DFT results

We ran r2SCAN+D3(BJ) on the Sb_S defect (site 2 of 3) in trigonal Mo3WS3Se5 (space group P3m1) (1 in 9) (remark: doubtful) and found that its net spin magnetisation per cell is 0.280 μB and its highest spin moment of any atom is 0.040 μB. We ran PET-OMat-S (machine-learned potential) on the (11-20) surface plane of hexagonal titanium nitride (space group P-6m2) (10.1 Å film) and found that its specific surface energy is 2.14 J/m^2. We ran r²SCAN on the (11-20) surface plane of trigonal ZnMnS2 (space group P3m1) (3.8 Å film) (remark: not the ground state) and found that its E_vac − E_CBM is 3.76 eV. When the neutral Vac_Ta defect in orthorhombic MoTa (space group Cmmm) (32-atom cell) is calculated with GGA-PBEsol, the average outward relaxation of the first-neighbor shell around the defect is -0.070 Å and the largest displacement of a host atom is 0.092 Å.